LC-ωPBE-D3(BJ)/SMD//B3LYP-D4 predicts that the aqueous cleavage of the Ge-H bond of GeH(GeH3)2-H (a cluster model of germanium) by OH⁻ (6 further explicit waters, etchant at 1 mol/L, direct path with no adduct) (remark: this method missed its lab check; no saddle was found, so a constrained structure stands in for it) has a Gibbs energy of the first transition state relative to the separated reactants (Ge-O forms and Ge-H breaks, 25 °C) of 121.3 kJ/mol.
ωB97X-D3(BJ) predicts that gas-phase ligand exchange between MoI4 and AlCl3 to form MoClI3 and AlCl2I has a Mo-Cl distance (new bond in the first product) of 2.22 Å, a Mo-Cl Mayer bond order (new bond in the first product) of 1.13 and a Hirshfeld charge on the Mo in the first product of 0.41 e.
ωB97M-V/SMD//B3LYP-D4 with no outer waters predicts that 1:1 complex formation in water (Sb(OH)3 + C2H4O2 ⇄ Sb(C2H3O2)(OH)2(H2O)) (ligand, in any protonation state: acetate) (remark: not checked against measurements, and ωB97M-V/SMD's mean absolute error on binding constants is 8.1 log units) has a log10 of the equilibrium constant at 25 °C of -1.7 and a standard Gibbs energy of reaction at 25 °C of 9.5 kJ/mol.
ωB97M-V//ωB97X-D3(BJ) predicts that the gas-phase dissociation PdCp(OH)⁻ → PdCp⁻ (rearranged) + OH (remark: not checked against measurements) has a dissociation energy at 0 K of 3.20 eV.